rev-vdW-DF2 run on H-transfer step from adsorbed CH₂C to the Ir(211) surface, CH₂C* → CHC* + H* (remark: not checked against measurements) finished: reaction energy (each species adsorbed separately) = -0.62 eV
optB88-vdW//rev-vdW-DF2 run on the reaction CCHCHCHCC* + O* → CCCHCHCC* + OH* on Mo(111) (remark: not checked against measurements) finished: reaction energy (each species adsorbed separately) = 0.20 eV
r2SCAN+rVV10 run on normal-density amorphous SiO₂ generated by bond switching, reaction Si-O + H2O → Si-OH + H-O of one molecule with one Si-O bond, attack at the Si of one SiO4 unit, 1.64 Å bond picked for low final-state energy, leaving O shared by 2 Si with a bridging angle of 143° (remark: this method missed its lab check on reaction energies; the glass is a bond-switching model) finished: reaction energy (from the free gas and the empty glass, negative if favourable) = -0.96 eV
optB88-vdW//r2SCAN+rVV10 run on a-Al₂O₃ (7.2 OH/nm²), reaction Mo(MeCp)(CO)2(NO) → Mo(MeCp)(CO)(NO)* + CO (Mo(MeCp)(CO)2(NO) = dicarbonyl(methylcyclopentadienyl)(nitrosyl)molybdenum) at a full inhibitor layer of bis(dimethylamino)dimethylsilane (bound by SiMe2(NMe2)2 + H* → SiC4H12N* + C2H7N; 1.8 per nm²), less one molecule per cell,, simulation cell cross-section 1.11 nm² (remark: not checked against measurements; one patch of a glass that a learned potential made; the slab has a lower form) finished: reaction energy (from the separated reactants to the adsorbed products) = -0.46 eV, reaction energy (from the separated reactants to the separated products) = -0.31 eV